monoclinic Ba<sub>2</sub>CaMoO<sub>6</sub> (space group No. 12), (010) slab, thickness t = 8.8 Å by HLE17 → calculated band gap 2.01 eV
ThNAt (space group P4/nmm), sheet, 1 layer by r2SCAN+D3(BJ) → calculated band gap 3.09 eV
hexagonal ZrTe<sub>2</sub> (space group No. 186), sheet, layer count 1 by HSE06+D3(BJ) → calculated band gap 0.00 eV
cubic Mo<sub>6</sub>CoRh (space group No. 200) by MVS → calculated band gap 0.00 eV
hexagonal Ti<sub>4</sub>SnBiN<sub>2</sub> (space group No. 187) by HSE12 → calculated band gap 0.00 eV
orthorhombic PtAg<sub>2</sub>Cu<sub>3</sub> (space group No. 47), (110) slab, thickness t = 6.6 Å by GGA-PBEsol → calculated band gap 0.00 eV
tetragonal Y<sub>5</sub>Pd<sub>4</sub>In (space group No. 123), (101) slab, thickness t = 13.7 Å by r²SCAN → calculated band gap 0.00 eV
trigonal Sc<sub>2</sub>CuGa<sub>3</sub> (space group No. 156), (11-20) slab, thickness t = 4.2 Å by HSE06 → calculated band gap 0.00 eV